wurtzite gallium nitride (space group P63mc, No. 186), Mn_{Ga}–Al_{Ga}, charge +1, spin 3/2, about C1 symmetry, nucleus: Ga with 4 N at 1.93 to 2.00 Å, 3.19 Å from the atom with the most spin by r2SCAN on HSE06 geometries => nuclear quadrupole coupling constant (NQCC) of gallium-69 15.8 MHz, site spin magnetisation (Voronoi-cell integration) 0.011 electrons
monoclinic Ga2O3, Tc on Ga's site, charge +3, spin 1/2, on the Ga site with 4 O at a mean 1.84 Å, about Cs symmetry, nucleus: Ga with 6 O at 1.91 to 2.20 Å, 3.49 Å from the atom with the most spin, mean of 2 alike by HSE => nuclear quadrupole coupling constant (NQCC) of gallium-69 22.1 MHz, EFG asymmetry parameter η 0.73, site spin magnetisation (Voronoi-cell integration) 0.000 electrons